Simulation summary

[PBE] Ag2ZnSnO4 (C2/m), (010) surface, 4.8 Å film: surface energy γ = 0.9 J/m²
[rVV10] CrB-type CaSi (Cmcm), (100) surface, 13.5 Å film (remark: doubtful: it includes the strain energy of another functional's geometry): surface energy γ = 1.1 J/m²
[PET-OMat-S (machine-learned potential)] α-Mg3Bi2(11-20) surface (P-3m1), 4.7 Å thick film: surface energy γ = 0.3 J/m²
[PBEsol] ordered In0.5Ga0.5P(11-20) surface (P3m1), 8.0 Å thick film: surface energy γ = 0.6 J/m²
[r2SCAN] HfSiSe (P4/nmm), (100) surface, 3.6 Å film: surface energy γ = 1.0 J/m²
[LDA] MoRu (P-6m2), (11-20) surface, 12.3 Å film (remark: doubtful: it includes the strain energy of another functional's geometry): surface energy γ = 3.1 J/m²
[r2SCAN] InGaBi2 (R-3m), (11-20) surface, 8.5 Å film (remark: doubtful: it includes the strain energy of another functional's geometry): surface energy γ = 0.4 J/m²
[PET-OMat-S (machine-learned potential)] L12 Fe3Pt(111) surface, 8.6 Å thick film: surface energy γ = 2.0 J/m²
[PBE+D3(BJ)] GeO2(001) surface (I41/amd), 13.7 Å thick film (remark: doubtful: it includes the strain energy of another functional's geometry): surface energy γ = 1.9 J/m²
[PET-OMat-S (machine-learned potential)] CaPtGa(010) surface (Pnma), 4.4 Å thick film: surface energy γ = 0.8 J/m²
[PBEsol] GeSi2C2Sn (P3m1), (11-20) surface, 3.5 Å film (remark: doubtful: it includes the strain energy of another functional's geometry): surface energy γ = 0.8 J/m²
[rigid-ion Morse (force field)] ordered Zr0.5Ti0.5O2(100) surface (I-4m2), 5.9 Å thick film: surface energy γ = 1.7 J/m²
[PBE] 1T-LiTiS2 (P-3m1), (10-10) surface, 11.7 Å film (remark: doubtful: it includes the strain energy of another functional's geometry): surface energy γ = 0.5 J/m²
[MACE-MPA-0 (machine-learned potential)] CoCuAl2(110) surface (Cmme), 8.5 Å thick film: surface energy γ = 1.5 J/m²
[rigid-ion Morse (force field)] pyrite-type SnO2(001) surface (Pa-3), 7.7 Å thick film: surface energy γ = 2.3 J/m²
[r2SCAN] Hf3Zr3SiC2N3(010) surface (Cm), 5.0 Å thick film (remark: doubtful: it includes the strain energy of another functional's geometry): surface energy γ = 3.3 J/m²
[LDA] HfO2 (P42/nmc), (100) surface, 5.4 Å film (remark: doubtful: it includes the strain energy of another functional's geometry): surface energy γ = 2.3 J/m²
[MEAM (force field)] FePd3(110) surface (Pmmm), 6.7 Å thick film: surface energy γ = 1.7 J/m²
[PBEsol] omega-Zr(0001) surface, 8.3 Å thick film: surface energy γ = 2.2 J/m²; vs experiment: Zr (α (hcp), P63/mmc): mean surface energy 1.9 J/m²
[r2SCAN] AlBN2(11-20) surface (R3m), 4.3 Å thick film: surface energy γ = 1.8 J/m²
[PBEsol] YAlO3(11-20) surface (R-3c), 8.0 Å thick film (remark: doubtful: it includes the strain energy of another functional's geometry): surface energy γ = 1.6 J/m²
[PBE] In2MoO6(001) surface (P42/mnm), 9.6 Å thick film: surface energy γ = 1.0 J/m²
[MS2] RuNiGe2 (Pmn21), (010) surface, 16.8 Å film (remark: doubtful: it includes the strain energy of another functional's geometry): surface energy γ = 2.6 J/m²
[PET-MAD-S 1.6 (machine-learned potential)] MoPt2(010) surface (Immm), 3.9 Å thick film: surface energy γ = 2.6 J/m²
[SevenNet-l3i5 (machine-learned potential)] orthorhombic NiGe(100) surface (Pnma), 10.8 Å thick film: surface energy γ = 1.3 J/m²
[PBE] MnFeTe2(10-10) surface (P-3m1), 14.4 Å thick film: surface energy γ = 0.6 J/m²
[PBE] MnFeCo2(010) surface (Imm2), 8.0 Å thick film (remark: doubtful: it includes the strain energy of another functional's geometry): surface energy γ = 2.5 J/m²
[r2SCAN] delafossite PdCoO2(11-20) surface (R-3m), 5.6 Å thick film (remark: doubtful: it includes the strain energy of another functional's geometry): surface energy γ = 1.9 J/m²
[PBEsol] Ti2Mo2CN (I-4m2), (100) surface, 4.2 Å film: surface energy γ = 2.1 J/m²
[PET-OMAD-S (machine-learned potential)] ScIn2Al3N6(10-10) surface (P31m), 14.8 Å thick film: surface energy γ = 1.5 J/m²
[revPBE+D3(BJ)] InGaZnO4(11-20) surface (R3m), 6.6 Å thick film (remark: doubtful: it includes the strain energy of another functional's geometry): surface energy γ = 1.3 J/m²
[r2SCAN] InGa3As2Sb2 (P3m1), (11-20) surface, 10.7 Å film: surface energy γ = 0.4 J/m²